{"compound": "β-Ga2O3", "space_group": "C2/m", "system": "Ge on Ga's site next to a vacancy of Ga, charge -1, spin 1/2, on the Ga site with 4 O at a mean 1.84 Å and the Ga site with 4 O at a mean 1.84 Å, about Cs symmetry, nucleus: O with 3 Ga at 2.01 to 2.07 Å, with the most spin", "method": "r²SCAN on HSE06 geometries", "remark": "this charge is never the stable one; in a test radical the isotropic part was over 25% off the all-electron value", "isotropic ¹⁷O hyperfine coupling a [MHz]": -96.1, "axial ¹⁷O hyperfine coupling b (A∥ = a + 2b) [MHz]": -118}
{"compound": "single Co adatom on H-terminated Si(111) (one H per surface Si atom)", "system": "with any surface reaction taken into account", "method": "DFT-PBEsol", "remark": "the same calculation in r2SCAN+rVV10 missed its lab check; an atom lies within the surface; it reacts with the surface, and a lower structure may well be missing", "binding energy against the free atom (positive if bound) [eV]": 4.63}
{"compound": "electron-induced dipolar dissociation of gaseous FSO₃H into O⁻ and HOSFO⁺", "system": "parent molecule: fluorosulfonic acid", "method": "ωB97M-V//ωB97X-D3(BJ)", "remark": "not checked against measurements", "thermochemical threshold energy at 0 K [eV]": 14.03}
{"compound": "CH3 adsorbed on Al-terminated Al3Ta(110)", "method": "optB88-vdW//rev-vdW-DF2", "remark": "the same calculation in rev-vdW-DF2 missed its lab check", "adsorption energy (negative if bound) [eV]": -2.14, "formation energy (against CH4(g) and H2(g)) [eV]": 0.27}
{"compound": "V", "space_group": "Im-3m", "system": "Va_V⁰ defect", "method": "RPBE on rescaled r²SCAN geometries", "remark": "not checked against measurements; run without spin, though r2SCAN would give the crystal moments", "formation energy [eV]": 2.38, "experiment": "V (bcc, Im-3m): vacancy formation energy 2.1 eV"}
{"compound": "gas-phase reaction Si(SH)4 → Si(SH)3 + SH", "method": "a collision-limit estimate on CCSD(T)//PBE0-D3(BJ)", "remark": "not checked against measurements", "log10 of an upper bound on the high-pressure rate constant in s⁻¹ (200 °C)": -21.1, "log10 of an upper bound on the high-pressure rate constant in s⁻¹ (300 °C)": -14.3, "log10 of an upper bound on the high-pressure rate constant in s⁻¹ (400 °C)": -9.4}
{"compound": "Cu", "space_group": "Fm-3m", "system": "Ta-B pair (Ta on Cu's site and interstitial B), 108-site supercell, 2.44 Å apart, sharing 3 host neighbours, B beside 6 Cu", "method": "DFT-r2SCAN", "shortest B-Cu distance [Å]": 1.94}
{"compound": "gaseous VOCl2⁻", "system": "triplet, anion of: dichlorooxovanadium", "method": "ωB97X-D3(BJ)", "V-O distance [Å]": 1.594, "V-Cl distance (center to ligand) [Å]": 2.310, "Cl-V-Cl angle [degrees]": 118, "Cl-V-O angle [degrees]": 121}
{"compound": "dissociation of adsorbed SiCl₂F₂ into SiCl₂F* and F* on Si-terminated NbSi₂(10-12)", "method": "rev-vdW-DF2", "remark": "this method missed its lab check", "activation barrier from the adsorbed reactant [eV]": 0.88, "energy of the transition state relative to the gas-phase reactant [eV]": 0.56}
{"compound": "gas-phase EI fragmentation InCl₂Br + e⁻ → [InClBr]⁺ + Cl + 2e⁻", "method": "PBE0-D3(BJ)//ωB97X-D3(BJ)", "remark": "not checked against measurements", "thermochemical threshold energy at 0 K [eV]": 11.56}
{"compound": "amorphous InGaZnO4 (cooled at 3 K/ps)", "system": "In atom (with a share of the trapped electrons; neighbours O at 2.21, 2.26, 2.39, 2.40 and 2.40 Å; nearest metal Ga at 3.07 Å; 1.78 Å from the defect) at an O vacancy (charge 0; the missing O was bonded to 3 In and 1 Zn; nearest metals Zn at 1.7 Å, In at 1.8 Å, In at 2.6 Å, In at 3.1 Å and In at 3.3 Å)", "method": "HSE06 ΔSCF on r²SCAN geometries", "remark": "not checked against measurements; a learned potential made the glass", "core-level In 3d binding-energy shift (relative to its element's mean in the defect-free film) [eV]": -0.76}
{"compound": "NbNiSi", "space_group": "Pnma", "system": "r2SCAN structure, axes b < a < c", "method": "r²SCAN + SOC", "ballistic conductance per area (across the (001) plane) [×10¹⁵ S/m²]": 0.394, "ballistic conductance per area (across the (100) plane) [×10¹⁵ S/m²]": 0.497, "ballistic conductance per area (across the (010) plane) [×10¹⁵ S/m²]": 0.338, "ballistic conductance per area (across the (110) plane) [×10¹⁵ S/m²]": 0.375, "ballistic conductance per area (across the (101) plane) [×10¹⁵ S/m²]": 0.457, "ballistic conductance per area (across the (011) plane) [×10¹⁵ S/m²]": 0.359}
{"compound": "gas-phase reaction Mg(acac)2(PMe3) → Mg(acac)2 + PMe3", "system": "acac: acetylacetonato", "method": "a collision-limit estimate on PBE0-D3(BJ)", "remark": "not checked against measurements", "log10 of an upper bound on the high-pressure rate constant in s⁻¹ (200 °C)": 12.7}
{"compound": "clean TiN (100) facet", "system": "reaction Ru(EtCp)(dmpd) → Ru(dmpd)* + EtCp* (Ru(EtCp)(dmpd) = (2,4-dimethylpentadienyl)(ethylcyclopentadienyl)ruthenium) at a full inhibitor layer of acetic acid (bound by AcOH → C2H3O2* + ½ H2; 5.6 per nm²), 10 Pa gas pressure, 1.78 nm² cell", "method": "transition-state theory on optB88-vdW//r²SCAN+rVV10", "remark": "not checked against measurements; a surface atom is drawn up, over an unknown barrier; from a constrained structure, not a true saddle; its electronic state is in doubt; with estimated vibrations", "log10 of the rate constant of the reaction from the adsorbed state in s⁻¹ (250 °C)": -49.0}
{"compound": "amorphous Si3N4 with 4.3 NH2 and 4.3 NH per nm²", "system": "bis(cyclopentadienyl)dihydridomolybdenum adsorbed, 1.16 nm² cell", "method": "r²SCAN+rVV10", "remark": "one patch of a glass that a learned potential made; the slab has a lower form", "change in the cell's dipole moment on adsorption (positive if its positive end points outward) [e Å]": 0.15, "zero-point correction to the adsorption energy [eV]": 0.03, "harmonic entropy of adsorption (250 °C, 1 bar) [J/(mol K)]": -177}
{"compound": "aqueous cleavage of the Si-O bond of Si(OH)-O at a bridgehead of the cage Si(OSiH2O)3SiH (a cluster model of SiO2) by water", "system": "in neat water with 3 additional explicit waters, associative route", "method": "ωB97M-V/SMD//B3LYP-D4", "remark": "this method missed its lab check", "Gibbs energy of the reactant complex relative to the separated reactants (25 °C) [kJ/mol]": 17.7, "Gibbs energy of the first transition state relative to the separated reactants (Si-O forms, 25 °C) [kJ/mol]": 50.7, "Gibbs energy of the intermediate relative to the separated reactants (adduct, 25 °C) [kJ/mol]": 48.4, "Gibbs energy of the second transition state relative to the separated reactants (Si-O breaks and 3 H transfers, 25 °C) [kJ/mol]": 93.5, "Gibbs energy of the product complex relative to the separated reactants (25 °C) [kJ/mol]": 16.3}